First-principles data

crystal & space group & case & functional & remark & result \\
\hline
Al$_{4}$Te$_{3}$SeAt$_{4}$ & P1 & - & rVV10 & - & volume 37 Å³ per atom \\
YZrNb2Ge2 & P4mm & - & BEEF-vdW & - & calculated band gap 0.0 eV \\
Zr$_{4}$P$_{2}$Se$_{3}$S & Pm & -2.25% [100] uniaxial strain & HSE06+D3(BJ) & doubtful & density of states within about 0.2 eV of the Fermi level 0.260 states/eV per atom \\
NaAgIn$_{2}$S$_{2}$Te$_{2}$ & C2 & - & GGA-PBEsol & - & calculated band gap 0.8 eV \\
rutile VO2 & P42/mnm & - & PET-OMat-S (machine-learned potential) & doubtful: it relaxed to a cell whose proportions differ from the given one's by over 8% & lowest optical phonon at the zone centre (negative if imaginary) 171.5 cm⁻¹ \\
InAl$_{6}$Sb$_{3}$As$_{4}$ & C2/m & external pressure of 4 GPa & r²SCAN & - & lattice constant a 12.72 Å; lattice constant b 3.764 Å; lattice constant c 11.78 Å; density 5.551 g/cm³; mean distance to the nearest neighbour 2.622 Å; shortest distance from Al to its first shell of neighbours 2.524 Å \\
Sr$_{2}$Ag & Pnnm & external pressure of 2 GPa & r2SCAN+SOC & - & density of states within about 0.2 eV of the Fermi level 0.688 states/eV per atom \\
MgLaCu2Al & I-4m2 & - & HSE & - & bulk modulus 67 GPa \\
NiAuTe & P4/nmm & - & HISS & - & lowest optical phonon at the zone centre (negative if imaginary) 38.41 cm⁻¹ \\
InGaPSb & Pmm2 & biaxially strained by +2% in the (100) plane & HSE12 & - & calculated band gap 0.2 eV \\
CsMgP & P4/nmm & - & DFT-LDA & - & formation energy -0.8 eV per atom \\
TaMoSe$_{2}$Te$_{2}$ & P3m1 & biaxially strained by +1.6% in the (0001) plane & r2SCAN+rVV10 & - & lowest optical phonon at the zone centre (negative if imaginary) 19.52 cm⁻¹ \\